First-principles data

Formula  Space group  Case  Method  Remark  Result
α-cristobalite SiO2(101) with 4.9 Q³ silanols/nm²  -  N atom (in C6H15HfN2; bonded to 2 C and Hf) of the adsorbed product of the step O-Hf(NEtMe)3* → O-Hf(NEtMe)(NMeCHMe)* + HNEtMe (earlier: Hf(NEtMe)4 binds at O-H and loses NEtMe as HNEtMe), surface coverage 0.61 nm⁻²  r2SCAN ΔSCF on r2SCAN+rVV10 geometries  its lab check passed, but had no case like this; the product may have lower forms  N 1s core-level binding energy (CLBE, from the surface's pre-adsorption vacuum level, aligned to one measured peak) 402.51 eV
sinoite (disilicon dinitride oxide)  -  F_N defect  r2SCAN meta-GGA  -  nearest-neighbour distance dNN of F (neighbour: Si), charge +2 1.77 Å; off-center displacement of F (charge state +2) 0.26 Å; nearest-neighbour distance dNN of F (neighbour: Si), charge 0 1.62 Å; off-center displacement of F (charge state 0) 1.49 Å; nearest-neighbour distance dNN of F (neighbour: Si), charge -1 1.80 Å; off-center displacement of F (charge state -1) 1.70 Å
polar orthorhombic (Pca21) Hf0.5Zr0.5O2 with Ge on 6.25% of the cation sites  -  clamped to the polar phase's (001) plane at +2% biaxial strain, in its own lowest orientation, one quasi-random Hf15Zr15Ge2O64 cell  r2SCAN+rVV10  -  V per cation 34.21 Å3; mean in-plane stress (tensile positive) 4.7 GPa
Al3Li  No. 221  Li–vacancy pair on the Al sublattice  DFT (PBEsol)  the same calculation in r2SCAN missed its lab check on diffusion in compounds  effective defect formation energy in the stoichiometric compound at 300 °C 1.16 eV
wurtzite-structure AlN containing 16.7 at.% calcium and 16.7 at.% silicon relative to total cations  -  (0001) film, -3% biaxial strain, one Al32Ca8Si8N48 SQS  DFT-LDA  not checked against measurements  basal-plane static dielectric constant at fixed strain 9.12; static dielectric constant along c at fixed strain 10.87
I atom transfer from adsorbed TaI5 to the Si-terminated TaSi2(10-12) surface, leaving TaI4*  -  -  RPBE//rev-vdW-DF2  the saddle has no imaginary mode on a rigid slab; the saddle is mainly another motion than the bond's breaking; further bonds break past the saddle  intrinsic activation energy of the surface step, from the adsorbed reactant 0.13 eV; transition-state level on the energy profile, with the gas-phase reactant as zero -0.68 eV
Al-doped antipolar o-HfO2 (Pbca), Al on 6.25% of cation sites, 1.56% compensating and 1.56% uncompensated V_O as fractions of O sites  -  σ = 0, single SQS configuration, Hf30Al2O62  HSE06 on r2SCAN+rVV10 geometries  not checked against measurements  E − E_Pca2_1 20.6 meV per formula unit
Al3Sc  Pm-3m  free-standing 1.89 nm thick (111) film, 8 atomic layers, with 3.5 N atoms/nm² adsorbed in an ordered layer on the top face  PBEsol on rescaled r2SCAN geometries  this method missed its lab check on elements' work functions  WF (avg. of top and bottom faces) 4.54 eV
gas-phase dissociative ionization e⁻ + Ru(acac)(CO) → Ru(acac)⁺ + CO + 2 e⁻  -  acac: acetylacetonato  r2SCAN-D4//ωB97X-D3(BJ)  not checked against measurements  thermodynamic threshold energy at 0 K 9.28 eV
gaseous ZnF  -  name: zinc monofluoride  CCSD(T)//ωB97X-D3(BJ)  not checked against measurements  IP_vert 9.45 eV; adiabatic ionisation energy 9.34 eV; electron affinity (vertical) 1.86 eV; adiabatic electron affinity 1.95 eV; anion vertical detachment energy 2.18 eV
c-elemental silicon  -  v_Si–Ge_Si, charge -1, spin 3/2, about C3v symmetry, nucleus: Si with 4 Si at 2.36 to 2.37 Å, 3.94 Å from the atom with the most spin, mean of 3 alike  r2SCAN on HSE06 geometries  the ground state is unsure  atomic spin population (Voronoi partitioning) 0.034 electrons
single interstitial Li atom in a-Ga2O3  -  midgap Fermi level  r2SCAN+rVV10 on r2SCAN geometries  not checked against measurements; a learned potential made the glass  lowest-energy charge state 1 e
monoclinic zirconium oxide  -  H_O defect, threefold-coordinated O site, +1 charge state, free-carrier scattering neglected, directionally averaged  PBEsol (partly with r2SCAN force constants) + T-matrix and Boltzmann transport  the same calculation in r2SCAN missed its lab check on dopants that give free carriers; the defect's scattering is probably a little low; the host's anharmonic force constants fit less well than usual  defect density required to reduce the lattice thermal conductivity by 10% at 300 K 2e+20 per cm³
amorphous multicomponent oxide with In, Ga and Zn cations in a mole ratio of 2:3:1  -  O atom (bonded to 1 In, 1 Ga and 2 Zn at 1.88 to 2.13 Å), defect-free, melt-quenched sample 1  r2SCAN with semicore states  such values missed their lab check; a learned potential made the glass  ¹⁷O quadrupolar coupling constant C_Q 2.80 MHz
OSG (SiCOH) with one methyl group per three Si atoms (modeled as Si30C10O55H30)  -  reaction Si-O + NH3 → Si-NH2 + H-O of one molecule with one Si-O bond, product of attack on a representative 1.62 Å Si–O bond, attacked Si initially coordinated by 4 O, leaving O by 2 Si at 137° to that bond  r2SCAN+rVV10  the glass is a bond-switching model  q_Bader(attacked Si) 3.23 e; Bader effective charge of the departing O atom -1.47 e; Bader charge on the N atom of the molecule -1.68 e; AIM charge on the hydrogen atom being transferred 0.63 e
isolated neutral Ni–Pt atom pair  -  ΔE = E_pair − ΣE_atom, lowest electronic state identified  scalar-relativistic LDA  not checked against measurements; lacks spin-orbit coupling, which matters here  two-body interaction energy at 1.6 Å separation 3.236 eV; two-body interaction energy at 1.8 Å separation -2.419 eV; two-body interaction energy at 2 Å separation -4.270 eV
lanthanum disilicide  No. 141  Cl_i defect  PBEsol + defect scattering theory  not checked against measurements  Δρ0,avg/c in the dilute limit 20.6 μΩ cm per at.%
a-InGaZnO4 model prepared by cooling at 3 K/ps  -  In atom (bonded to 6 O; 3.11 Å from the defect) at an O vacancy holding two H (charge 0; as two H on metals; the missing O was bonded to 2 In and 1 Ga; nearest metals Ga at 1.9 Å, In at 2.0 Å, In at 2.5 Å, Zn at 3.1 Å and Ga at 3.4 Å)  r2SCAN meta-GGA  such values missed their lab check, which had only other elements; a learned potential made the glass  C_Q (e²qQ/h) of ¹¹⁵In 212 MHz; EFG asymmetry parameter η 0.63
adlayer of MoCp on Si-terminated tetragonal MoSi2(112)  -  slab area 1.24 × 10⁻¹⁴ cm² per cell  optB88-vdW//rev-vdW-DF2  not checked against measurements; a forced packing, past saturation  mean formation energy per adsorbate at 4.8 per nm², against Mo(s), CH4(g) and H2(g) 4.69 eV
a-InGaO (In:Ga = 2:1)  -  O atom (bonded to 2 In and 1 Ga; 3.82 Å from the defect) at an O vacancy (charge 0; the missing O was bonded to 1 In and 2 Ga; nearest metals In at 1.7 Å, Ga at 1.8 Å, Ga at 2.5 Å, Ga at 3.3 Å and In at 3.4 Å)  HSE06 on r2SCAN geometries  such values missed their lab check; a learned potential made the glass; includes a lasting rearrangement of the glass  ¹⁷O quadrupolar coupling constant C_Q 5.80 MHz
the gas-phase ion-pair formation e⁻ + Al(SiCl3)Cl2 → AlCl2⁺ + SiCl3⁻ + e⁻  -  -  CCSD(T)//ωB97X-D3(BJ)  not checked against measurements  thermodynamic threshold energy at 0 K 7.96 eV
amorphous multicomponent oxide with In, Ga and Zn cations in a mole ratio of 2:1:1  -  In atom (bonded to 6 O; 3.91 Å from the defect) at an O vacancy (charge 0; the missing O was bonded to 2 In and 2 Zn; nearest metals Zn at 1.6 Å, In at 1.9 Å, In at 2.2 Å, Zn at 2.4 Å and In at 3.5 Å)  r2SCAN meta-GGA  such values missed their lab check, which had only other elements; a learned potential made the glass; the sign means little, as η is near 1  C_Q (e²qQ/h) of ¹¹⁵In 227 MHz; EFG asymmetry parameter η 1
gaseous PMe2(SMe)  -  name: (methanethiolato)dimethylphosphine  r2SCAN-D4//ωB97X-D3(BJ)  not checked against measurements  IP_vert 8.21 eV; adiabatic ionisation energy 7.45 eV
Ga on Te's site in free-standing monolayer GaTe  -  -  r2SCAN+rVV10  such values missed their lab check  charge-state transition level (0/-) referenced to the VBM 0.89 eV; charge-state transition level (0/-) under the CBM 0.95 eV; charge-state transition energy E(0/-1) on the absolute vacuum scale -4.64 eV